| Crystal | Space group | Case | Functional | Remark | Result |
|---|---|---|---|---|---|
| diamond (C) | - | Hf$_\text{C}$ defect, charge state q = 0 | HSE06 (partly with r2SCAN force constants) + T-matrix | not checked against measurements; from a small supercell, whose images affect the defect strongly | lowest resonant phonon-scattering frequency (sharp or broad, from the scattering phase shifts) 3.8 THz |
| amorphous Ga$_2$O$_3$ | - | nearest metal to an H on metal at an O vacancy holding one H (charge +1) | LAK on r2SCAN geometries | such values missed their lab check; a learned potential made the glass; some sites include a lasting rearrangement of the glass | size of the quadrupole coupling C_Q of ⁷¹Ga (mean over 24 sites where that is Ga) 20.4 MHz; size of the quadrupole coupling C_Q of ⁷¹Ga (lowest of 24 sites where that is Ga) 6.7 MHz; size of the quadrupole coupling C_Q of ⁷¹Ga (highest of 24 sites where that is Ga) 41.4 MHz; scatter (1σ) of the size of the quadrupole coupling C_Q of ⁷¹Ga (over 24 sites where that is Ga) 8.0 MHz; size of the quadrupole coupling C_Q of ⁷¹Ga (mean over the 14 sites where it's bonded to 3 O and 1 H) 21.7 MHz; size of the quadrupole coupling C_Q of ⁷¹Ga (mean over the 10 sites where it's bonded to 4 O and 1 H) 18.4 MHz |
| ZnO | - | Li$_\text{Zn}$-Ag$_\text{Zn}$ complex, charge -1, spin 1/2, about Cs symmetry, nucleus: O with 1 Li at 1.92 Å and 3 Zn at 1.93 Å, 4.6 Å from the atom with the most spin | r2SCAN on HSE06 geometries | in a test radical the isotropic part was over 25% off the all-electron value | isotropic ¹⁷O hyperfine coupling a -2.32 MHz; axial ¹⁷O hyperfine coupling b (A∥ = a + 2b) -2.10 MHz |
| (10$\bar{1}$4) MgCl$_2$ surface | - | reaction Mg(SCH3)* + Cl* + CH3SH(g) → Mg(SCH3)2* + HCl(g) at a top Mg atom (originally bonded to 5 Cl), 1.56 nm² supercell | HSE06-D3(BJ)//r2SCAN+rVV10 | not checked against measurements | reaction energy of the ligand's uptake 0.54 eV |
| amorphous In-Ga-Zn oxide (In:Ga:Zn = 1:4:1) | - | Ga atom (bonded to 4 O at 1.82 to 1.86 Å) (the 3rd highest in coupling of 3 such), defect-free, quenched sample 3 | LAK on r2SCAN geometries | such values missed their lab check; a learned potential made the glass | quadrupole coupling C_Q of ⁷¹Ga -7.7 MHz |
| the aqueous reaction H2O2 + ZrF3(OSi(OH)3) → ZrF3(OOH) + Si(OH)4 | - | undissociated molecules at 1 mol/L in pure water, no explicit solvent | r2SCAN-D4/SMD//B3LYP-D4 | checked against only a few measurements | Gibbs energy of reaction at 25 °C -6.3 kJ/mol |
| oxidation of the Si–Ge bond in SiH(GeH$_3$)(OH)-GeH$_3$ (a cluster model of SiGe) by aqueous H$_2$O$_2$ in the presence of NH$_3$ | - | 3 extra explicit H2O, preassociated etchant at 1 mol/L, multistep oxidation | ωB97M-V/C-PCM//B3LYP-D4 | this method missed its lab check | Gibbs energy of the reactant complex relative to the separated reactants (25 °C) 21.2 kJ/mol; Gibbs energy of the first transition state relative to the separated reactants (Si-O forms and H transfer, 25 °C) 43.0 kJ/mol; Gibbs energy of the intermediate relative to the separated reactants (adduct, 25 °C) 33.9 kJ/mol; Gibbs energy of the second transition state relative to the separated reactants (Ge-O forms, Si-Ge breaks, O-O breaks and H transfer, 25 °C) 49.1 kJ/mol; Gibbs energy of the product complex relative to the separated reactants (25 °C) -426.6 kJ/mol |
| monoclinic HfO$_2$ | No. 14 | Cu$_\text{i}$-S$_\text{O}$ complex, charge 0, spin 1/2, on the O site with 3 Hf at a mean 2.08 Å, about C1 symmetry, nucleus: O with 1 Cu at 1.98 Å and 3 Hf at 2.10 to 2.18 Å, 1.98 Å from the atom with the most spin | DD-PBE0 on HSE06 geometries | this charge is never the stable one | isotropic ¹⁷O hyperfine coupling a -26.3 MHz; axial ¹⁷O hyperfine coupling b (A∥ = a + 2b) -9.44 MHz; quadrupole coupling eQVzz/h of ¹⁷O -1.78 MHz; net spin on the atom (in its Voronoi cell) 0.059 electrons |